Compound & Symmetry & Functional & Result \\
\hline
AcSc(PO$_4$)$_2$ & #164 & r2SCAN & formation energy per atom -3.21 eV/atom \\
K$_3$CrBr$_6$ & #14 & r²SCAN+U+rVV10 & energy above the convex hull 12 meV/atom; ρ 3.41 g cm⁻³ \\
MgAg$_9$Al$_2$ & #123 & r2SCAN & imaginary dielectric function ε$_2$ (interband only) at 0.5 eV 72; imaginary dielectric function ε$_2$ (interband only) at 0.75 eV 28; imaginary dielectric function ε$_2$ (interband only) at 1 eV 11; imaginary dielectric function ε$_2$ (interband only) at 1.25 eV 5.2; imaginary dielectric function ε$_2$ (interband only) at 1.5 eV 4.2; imaginary dielectric function ε$_2$ (interband only) at 2 eV 6.2 \\
Li$_4$PmHo$_3$Te$_8$ & #166 & r²SCAN+rVV10 & m*$_{DOS}$ (electrons) 0.93 m0; effective density of states at the conduction band edge at 300 K 2.3e+19 cm^-3; energy separation between the two lowest conduction bands 0.00 eV; hole effective mass m$_h$* 0.57 m0; DOS effective mass m*$_{DOS}$ (holes) 1.5 m0; effective valence band density of states (300 K) 4.8e+19 cm^-3 \\